DFT results

PBEsol run on hexagonal Zr3IrAu2Zn3 [P-62m] finished: elastic constant C33 = 146.4 GPa, elastic constant C44 = 62.20 GPa, Voigt-Reuss-Hill Poisson ratio ν_VRH = 0.336, longitudinal wave velocity of the polycrystalline aggregate = 4.377 km s⁻¹, aggregate shear-wave velocity V_S = 2.175 km s⁻¹, θ_D^el = 282.2 K
PBEsol run on tetragonal ScHfCu4 [P4/mmm] finished: elastic constant C33 = 212.5 GPa, elastic constant C44 = 63.31 GPa, intraband plasma frequency ω_p (isotropic average) = 3.741 eV, in-plane Drude plasma frequency = 4.296 eV, ρ_0λ averaged over transport directions = 15.93 10⁻¹⁶ Ω m², in-plane ρλ product = 11.78 10⁻¹⁶ Ω m²
PBEsol run on trigonal Na2HfF6 [P-31m] finished: elastic constant C33 = 69.35 GPa, elastic constant C44 = 33.72 GPa, Voigt-Reuss-Hill Poisson ratio ν_VRH = 0.272, longitudinal wave velocity of the polycrystalline aggregate = 4.065 km s⁻¹, aggregate shear-wave velocity V_S = 2.275 km s⁻¹, θ_D^el = 312.9 K
PBEsol run on hexagonal Hf3PtAl3Si2 [P-62m] finished: elastic constant C33 = 218.1 GPa, elastic constant C44 = 85.17 GPa, Voigt-Reuss-Hill Poisson ratio ν_VRH = 0.341, longitudinal wave velocity of the polycrystalline aggregate = 4.712 km s⁻¹, aggregate shear-wave velocity V_S = 2.315 km s⁻¹, θ_D^el = 304.4 K